| formula | system | functional | remark | result |
|---|---|---|---|---|
| reaction Ru(dmbd)(CO)* → Ru(CO)* + dmbd* on Ru(10-15) | dmbd: 2,3-dimethylbutadiene | RPBE//rev-vdW-DF2 | this method puts whole depositions too far uphill | reaction energy (each species adsorbed separately) -0.50 eV |
| the reaction SiH2F* → SiHF* + H* on Mo(321) | - | r²SCAN+rVV10//rev-vdW-DF2 | not checked against measurements | reaction energy (each species adsorbed separately) -0.39 eV |
| the reaction SiCl3I* → SiCl2I* + Cl* on Si-terminated tetragonal MoSi2(112) | - | optB88-vdW//rev-vdW-DF2 | not checked against measurements | reaction energy (each species adsorbed separately) -1.52 eV |
| BF* dissociation to B* and F* on the W(110) surface | - | RPBE//rev-vdW-DF2 | not checked against measurements | reaction energy (each species adsorbed separately) 0.59 eV |
| surface reaction SiClOC(CH3)(CHC(CH3)(O))(ads) → acac(ads) + SiCl(ads) on PtSi(011) with Si termination (lattice parameters b < a < c) | acac: acetylacetonate | optB88-vdW//rev-vdW-DF2 | not checked against measurements | reaction energy (each species adsorbed separately) 0.69 eV |
| hydrogen-passivated Ge(100)-2×1 surface with one hydrogen atom on each dimer atom | etch step (*Ge)GeF3 + HF(g) + HF(g) → *GeH + GeF4(g) + HF(g) (HF breaking the last Ge-Ge back bond, with a second HF as the proton's relay; once the site has reacted with 2 HF), 1.28 nm² cell | HSE06-D3(BJ)//r²SCAN+rVV10 with a ωB97M-V cluster correction | not checked against measurements; may include the relief of strain in an etched pit; other bonds change too | reaction energy (from the separated reactants to the separated products) 1.58 eV |
| reaction Al(EtCp)I* → Al(EtCp)* + I* on Al/Ni-terminated NiAl(110) | - | r²SCAN+rVV10//rev-vdW-DF2 | this method puts whole depositions too far uphill | reaction energy (each species adsorbed separately) -0.77 eV |
| elementary step CH3CH* + * → CH2CH* + H* on C54-TiSi2(111) with Si termination | - | optB88-vdW//rev-vdW-DF2 | not checked against measurements | reaction energy (each species adsorbed separately) 0.03 eV |
| SiClOCH(CH2N(CH3)2)(CH3)_ad → dmap_ad + SiCl_ad at the (100) surface of Ni2Si (δ phase, Ni-terminated, b < a < c) | dmap: 1-dimethylamino-2-propoxide | RPBE//rev-vdW-DF2 | not checked against measurements | reaction energy (each species adsorbed separately) 0.30 eV |
| amorphous Si3N4 surface with 4.3 NH2 nm⁻² and 4.3 NH nm⁻² | reaction [C5H7O2]* + Ru(PhEt)(Et-chd) → [C5H7O2]Ru(PhEt)* + Et-chd (Ru(PhEt)(Et-chd) = (1-ethyl-1,4-cyclohexadiene)(ethylbenzene)ruthenium) at a full inhibitor layer of acetylacetone (enol) (bound by Hacac + NH2* → C5H7O2* + NH3; 3.4 per nm²), 1.16 nm² cell | rev-vdW-DF2//r²SCAN+rVV10 | not checked against measurements; its edge-sharing tetrahedra may be unusually reactive; one patch of a glass that a learned potential made; the slab has a lower form | reaction energy (from the separated reactants to the separated products) 2.20 eV |
| formation of 2 CCC* from open-chain C6* on NbSi2(10-12) with Si termination | chain-C6: a chain of bare carbon atoms | RPBE//rev-vdW-DF2 | not checked against measurements; the surface itself rearranges | reaction energy (each species adsorbed separately) -0.44 eV |
| surface-chlorinated monoclinic HfO2(-111) (Cl coverage: 9.2 atoms/nm²) | ligand transfer Cl* + CH3COOH → CH3COO* + HCl, which hands CH3COO to a top Hf atom (originally bonded to 4 O and 3 Cl), 1.31 nm² cell | rev-vdW-DF2//r²SCAN+rVV10 | not checked against measurements; a far lower form of the product probably exists; includes the strain of a crowded layer; the product has a lower form | reaction energy (from the separated reactants to the separated products) 0.10 eV; desorption energy of the gaseous product 0.29 eV |
| surface reaction CH3C(CH3)NC_ads → CH3C(CH2)NC_ads + H_ads on NiSi(111), Ni/Si termination | - | optB88-vdW//rev-vdW-DF2 | not checked against measurements; the surface itself rearranges | reaction energy (each species adsorbed separately) -0.21 eV |
| decomposition of adsorbed CH3OH to adsorbed CH3 and adsorbed OH on Al-terminated θ-CuAl2(001) | - | RPBE//rev-vdW-DF2 | not checked against measurements | reaction energy (each species adsorbed separately) -1.65 eV |
| CH3NC(CH3)O* + O* -> CH3C(O)NCH2* + OH* on Ir (111) | - | RPBE//rev-vdW-DF2 | not checked against measurements | reaction energy (each species adsorbed separately) 0.40 eV |
| amorphous SiO2 with 4.1 OH/nm² | reaction O-H* + Ru(EtCp)(NC4H4) → O-Ru(EtCp)* + pyrrole (Ru(EtCp)(NC4H4) = (ethylcyclopentadienyl)(pyrrolyl)ruthenium) at a full inhibitor layer of bis(dimethylamino)dimethylsilane (bound by SiMe2(NMe2)2 + H* → SiC4H12N* + C2H7N; 2.1 per nm²), 1.45 nm² cell | optB88-vdW//r²SCAN+rVV10 | not checked against measurements; one patch of a glass that a learned potential made; the slab has a lower form | reaction energy (from the separated reactants to the adsorbed products) 0.08 eV; reaction energy (from the separated reactants to the separated products) 0.98 eV |